crystal & symmetry & system & theory & lowest optical phonon frequency at Γ (imaginary shown as negative) [cm-1] \\
\hline
Co1 Cu4 Ta1 & F-43m & - & PET-OMat-S (machine-learned potential) & 78.45 \\
Ag1 Ca1 Ni2 Zn2 & P-3m1 & - & SevenNet-l3i5 (machine-learned potential) & 68.42 \\
ordered In$_{0.5}$Ga$_{0.5}$Sb & P2/m & - & PBEsol & 29.99 \\
Au2 Ge1 S4 Zn1 & I-42m & - & r2SCAN & -57.34 \\
PdPbF6 & R-3 & +2% biaxial strain in the (0001) plane & PET-MAD-S 1.6+D3(BJ) (machine-learned potential) & 84.29 \\
Mg1 Sn1 Te2 & R-3m & 2 GPa & PET-OMAD-S (machine-learned potential) & 52.34 \\
Cu1 Mg1 O2 & Cmme & uniaxially strained by +3% along [010] & PBEsol & 34.98 \\
Al3 Co2 & I4/mmm & - & HSE06 & 169.5 \\